| Crystal | Symmetry | Theory | Remark | Paramagnetic Curie–Weiss temperature [K] |
|---|---|---|---|---|
| NbCoNiPt | #47 | r²SCAN | With all its spins parallel, the crystal lies 31 meV per spin above this order in r2SCAN, which is far less than in the model. So its spins don't follow the model, and none of these values can be relied on | -477 |